Computed values

We ran DFT (PBEsol) on Fe2CoMn2Ni intermetallic in P4mm (in the Fe2CoPt2Ni lattice) (remark: doubtful) and found that its lowest optical phonon at the zone centre (negative if imaginary) is 74.73 cm⁻¹.
When RbCsI2S6 in Pm is calculated with PBE0, the computed band gap is 2.76 eV.
We ran DFT (PBEsol) on Fr4CuBr3 (francium copper bromide) in Cmmm and found that its volume is 48.9 Å³ per atom.
We ran MEAM (force field) on 27R-silicon carbide (uniaxial strain ε = +3% along [1-100]) and found that its lowest optical phonon at the zone centre (negative if imaginary) is 74.58 cm⁻¹.
We ran PET-OMAD-S (machine-learned potential) on pilsenite (Bi4Te3) and found that its formation energy is -0.17 eV per atom.
When Ag2CdSnTe4 (silver cadmium tin telluride) in I-42m is calculated with vdW-DF3-opt2, the volume is 33.5 Å³ per atom.
When unstrained AlP (sphalerite, F-43m) is measured, the thermal conductivity is 92 W/(m K) (300 K). When unstrained AlP (zincblende, F-43m) is measured, the thermal conductivity is 90 W/(m K) (298 K). When wurtzite aluminum phosphide (-0.8% (0001) biaxial strain) is calculated with r2SCAN meta-GGA, the lowest optical phonon at the zone centre (negative if imaginary) is 111.1 cm⁻¹, the mean lattice thermal conductivity at 300 K is 101.3 W/(m K), the lattice thermal conductivity across the c axis at 300 K is 103.8 W/(m K), the lattice thermal conductivity along the c axis at 300 K is 96.23 W/(m K) and the mean lattice thermal conductivity at 300 K with a single isotope of each element is 101.3 W/(m K).
When Mg2AgZnHg2 in C2/m is calculated with HSE06 hybrid DFT, the volume is 20.2 Å³ per atom.
We ran BLYP on AlB3N4 in P-4m2 (under 6 GPa) and found that its volume is 7.0 Å³ per atom.
We ran r2SCAN meta-GGA on stannite-type Cu2ZnGeTe4 and found that its lowest optical phonon at the zone centre (negative if imaginary) is 55.30 cm⁻¹.
We ran DFT (PBEsol) on Ga3AlPAs3 in Pmm2 (+1.5% (001) biaxial strain) and found that its lowest optical phonon at the zone centre (negative if imaginary) is 67.94 cm⁻¹.
When CdAsSe3 in R-3 is calculated with rVV10, the lowest optical phonon at the zone centre (negative if imaginary) is 31.04 cm⁻¹.
When PdBi2 intermetallic in Pa-3 is calculated with r2SCAN meta-GGA, the formation energy is -0.19 eV per atom.
When MgPtPd2 intermetallic in P4/mmm (+1% (001) biaxial strain) is calculated with DFT (PBEsol), the volume is 15.0 Å³ per atom.
We ran DFT (PBEsol) on MgAg5 intermetallic in P-62m and found that its volume is 16.9 Å³ per atom.
We ran DFT (PBEsol) on NaCdClBr2 in P21/m and found that its mean electron effective mass is 0.34 electron masses.